Calculated properties

rev-vdW-DF2 predicts that Al(N(CH₃)₂)Cl* → Al(N(CH₃)₂)* + Cl* on Al-terminated Al₃Ta(110) (remark: this method puts whole depositions too far uphill) has a reaction energy for separately adsorbed reactants and products of 0.75 eV. optB88-vdW//rev-vdW-DF2 gives the reaction CH3CCH2N(CH3)CH3* → CH3CCHN(CH3)CH3* + H* on Al/Ni-terminated NiAl(110) (remark: not checked against measurements) a reaction energy for separately adsorbed reactants and products of -0.09 eV. r2SCAN+rVV10 gives the reaction Al-O + CH3OH → Al-OCH3 + H-O of one molecule with one Al-O bond in Al₂O₃ (amorphous) (local geometry of one bond selected for a low transition state: length 2.08 Å, Al–O–Al angles involving it 88° and 125°, 5 O nearest neighbours at the attacked Al, 3 Al at the leaving O) (remark: this method missed its lab check on reaction energies; a learned potential made the glass; other bonds change too; the search is unsure in glasses with a metal; the attacked bond doesn't fully break) a product-state energy with the free molecule plus empty glass as the zero of energy (negative = more stable) of 0.57 eV. rev-vdW-DF2 predicts that dissociation of adsorbed SiH₃I into SiH₃* and I* on Si-terminated Mo₃Si(110) (remark: not checked against measurements) has a reaction energy for separately adsorbed reactants and products of -0.23 eV. r2SCAN+rVV10//rev-vdW-DF2 predicts that SiHCH₃* → SiCH₃* + H* on W(110) (remark: not checked against measurements) has a reaction energy for separately adsorbed reactants and products of -0.51 eV. optB88-vdW//rev-vdW-DF2 predicts that the reaction CH₃C(C)CH₃* + O* → CH₃C(C)CH₂* + OH* on the Ru(0001) surface (remark: not checked against measurements) has a reaction energy for separately adsorbed reactants and products of 0.58 eV. r2SCAN+rVV10//rev-vdW-DF2 gives the reaction Al(N(CH3)2)(Cp)* → Al(Cp)* + N(CH3)2* on Al-terminated RuAl(100) (remark: this method puts whole depositions too far uphill) a reaction energy for separately adsorbed reactants and products of 1.14 eV. RPBE//rev-vdW-DF2 predicts that the elementary step SiH₃OC(CH₃)(CHC(CH₃)(O))* → SiH₂OC(CH₃)(CHC(CH₃)(O))* + H* over the Co(0001) slab (remark: not checked against measurements; a lower, chelated state may have been missed) has a reaction energy for separately adsorbed reactants and products of -1.29 eV. RPBE//r2SCAN+rVV10 gives the reaction O-H* + AlCl3 → O-AlCl2* + HCl (first ligand exchange) on wurtzite-phase ZnO(0001) ALD starting surface with 5.6 bridging hydroxyls (OH) per nm² (1.08 nm² supercell) (remark: not checked against measurements; the polar slab has an unscreened field) a reaction energy after desorption of the gaseous product, relative to the separated reactants of -1.57 eV, a reaction energy for the lowest-energy site found, between separated reactants and separated products of -1.51 eV, a reaction energy to the adsorbed product state, referenced to the separated reactants, before desorption of -1.77 eV and an E_des of the gaseous product of 0.20 eV. RPBE//rev-vdW-DF2 predicts that the reaction TaH2(Cp)* → TaH(Cp)* + H* on N-terminated ε-TaN(10-11) (remark: this method puts whole depositions too far uphill) has a reaction energy for separately adsorbed reactants and products of 0.01 eV. RPBE//rev-vdW-DF2 predicts that the elementary step Al(CH₃)ClF* → Al(CH₃)Cl* + F* on the Al-terminated (110) surface of γ-TiAl (remark: this method puts whole depositions too far uphill) has a reaction energy for separately adsorbed reactants and products of 0.41 eV. rev-vdW-DF2 gives Al(CH₃)₃Cl* → Al(CH₃)₂Cl* + CH₃* on Mo(111) (remark: this method puts whole depositions too far uphill) a reaction energy for separately adsorbed reactants and products of -1.49 eV. RPBE//r2SCAN+rVV10 predicts that the etch step (*Ge)2(*SiH)GeH + H2O2(g) → (*Ge)2GeH(OH) + *SiH(OH) (H2O2 breaking the Ge-Si dimer bond) on Si0.5Ge0.5(100)-(2×1), with one H on each dimer atom (1.22 nm² cell) (remark: not checked against measurements; one random arrangement of the alloy) has an energy of reaction, separated reactants to product of -3.85 eV. optB88-vdW//rev-vdW-DF2 gives the reaction Ni(EtCp)* → Ni(cyclo[C(CHCH3)CHCHCHCH])* + H* on Ni(111) (remark: this method puts whole depositions too far uphill) a reaction energy for separately adsorbed reactants and products of 0.12 eV. optB88-vdW//rev-vdW-DF2 predicts that the reaction Si(CH3)3(OC(CF3)(CHC(CF3)(O)))* → hfac* + Si(CH3)3* on Ir(111) (hfac: hexafluoroacetylacetonate) (remark: not checked against measurements) has a reaction energy for separately adsorbed reactants and products of 0.09 eV. rev-vdW-DF2 on r2SCAN+rVV10 geometries predicts that the reaction P-O + H2O → P-OH + H-O of one molecule with one P-O bond in amorphous Si₂₈B₆P₄O₇₅ (BPSG, 3 B : 2 P : 14 Si) (attack on P in one PO4 unit, breaking a representative 1.56 Å bond to the O that bridges 1 P and 1 Si at 151°) (remark: the same calculation in r2SCAN+rVV10 missed its lab check on reaction energies; the glass is a bond-switching model) has a product-state energy with the free molecule plus empty glass as the zero of energy (negative = more stable) of -0.40 eV.